Simulation summary

compound; case; method; mean bond length from Hf to the ligand's phosphoryl O [Å]; mean bond length from Hf to hydroxide [Å]; mean bond length from Hf to water [Å]; number of hydrogen bonds donated to the outer waters; number of hydrogen bonds accepted from the outer waters
aqueous [Hf(HPO4)(H2PO4)(OH)(H2O)3]; "pentagonal bipyramidal, singlet, ligand bound by 3 phosphoryl O, protonated at phosphoryl O ×3; ligand, in any protonation state: phosphate"; B3LYP-D4/C-PCM with 12 explicit outer waters; 2.155; 2.045; 2.249; 7; 7